DFT results

crystal & space group & case & theory & result \\
\hline
TiSnSSe3 & Cm & +1% biaxial strain in the (100) plane & LDA & density of electronic states g(E) within roughly 0.2 eV on either side of the Fermi level 0.357 states/eV per atom \\
monoclinic CsK2Cr3Te6 & C2/m & ferromagnetically ordered & PBEsol+SOC & magnetic moment per atom 0.75 μB/atom \\
cubic V2Pt6B & Fm-3m & - & r2SCAN & cell volume per atom 14.5 Å³ per atom \\
rhombohedral W4Mo3 & R-3m & (0001) in-plane biaxial strain of +2.4% & HSE06 & computed bandgap energy 0.00 eV \\